First-principles data

crystal  symmetry  case  functional  remark  result
Ta3N5  Cmcm  interstitial Al  r2SCAN with HSE06 band edges  a further charge may be stable; a lower state may be missing  highest stable charge 3 e; lowest stable charge 0.00 e
4H-SiC  -  erbium substituting for silicon, at the 2a Wyckoff position with 4 C nearest neighbours, average distance 1.88 Å  HSE  not checked against measurements  highest stable charge 1 e; lowest stable charge -1 e
corundum-type Ga₂O₃  -  interstitial chlorine atom  HSE  a lower state may be missing; a further charge may be stable; this method missed its lab check  highest stable charge 5 e
tungstenite (WS₂)  P6₃/mmc, hexagonal  interstitial lithium atom  DD-RSH-CAM  a lower state may be missing; this method missed its lab check  highest stable charge 1 e; lowest stable charge 0.00 e
beta-Si3N4  P63/m  interstitial As  HSE  a lower state may be missing; a charge may not be stable; a further charge may be stable; the carriers may be the host's own; this method missed its lab check  highest stable charge 3 e
antiferroelectric PbZrO₃  -  calcium substituting for zirconium  HSE  a further charge may be stable  highest stable charge 0.00 e; lowest stable charge -2 e
monoclinic HfO₂  -  chromium substituting for hafnium  HSE  a charge may not be stable; this method missed its lab check  highest stable charge 2 e
B₄C  Cm, monoclinic  interstitial nickel atom  DD-RSH-CAM  a lower state may be missing; this method missed its lab check  highest stable charge 2 e; lowest stable charge -3 e
rhombohedral YOF  R-3m, rhombohedral  interstitial tantalum atom  HSE  a lower state may be missing; a further charge may be stable; this method missed its lab check  highest stable charge 5 e; lowest stable charge 0.00 e
ordered Hf₀.₅Zr₀.₅O₂  P-1, triclinic  interstitial nitrogen atom, chemically ordered alloy  r2SCAN with HSE06 band edges  a lower state may be missing; a further charge may be stable  highest stable charge 3 e
Si₂CN₄  Aea2, orthorhombic  chlorine substituting for nitrogen, lattice site of multiplicity 8 and Wyckoff letter b, bonded to 1 C, bond lengths averaging 1.21 Å  DD-RSH-CAM  a further charge may be stable  highest stable charge 2 e; lowest stable charge 0.00 e
rutile MgF₂  P4₂/mnm, tetragonal  hafnium substituting for magnesium  r2SCAN with HSE06 band edges  -  highest stable charge 2 e; lowest stable charge -1 e